| compound | theory | remark | result |
|---|---|---|---|
| the gas-phase reaction [AlH2Br]2 → 2 AlH2Br | ωB97M-V//PBE0-D3(BJ) | not checked against measurements | 298 K dissociation enthalpy 120.5 kJ/mol; free energy change ΔG for the reaction at 298 K, 1 bar 75 kJ/mol; free energy change ΔG for the reaction at 500 K, 1 bar 44 kJ/mol; free energy change ΔG for the reaction at 700 K, 1 bar 13 kJ/mol |
| gas-phase reaction [LaCl3]2 → 2 LaCl3 | PBE0-D3(BJ) | not checked against measurements | 298 K dissociation enthalpy 189.4 kJ/mol; ΔrS(298 K, 1 bar) 184 J/(mol K) |
| the gas-phase reaction [MgEt2]2 → 2 MgEt2 | ωB97M(2)//PBE0-D3(BJ) | not checked against measurements | 298 K dissociation enthalpy 106.2 kJ/mol |
| gas-phase reaction [Al(OtBu)3]2 → 2 Al(OtBu)3 | ωB97M-V//PBE0-D3(BJ) | not checked against measurements | 298 K dissociation enthalpy 289.0 kJ/mol; free energy change ΔG for the reaction at 298 K, 1 bar 219 kJ/mol; free energy change ΔG for the reaction at 500 K, 1 bar 173 kJ/mol; free energy change ΔG for the reaction at 700 K, 1 bar 128 kJ/mol |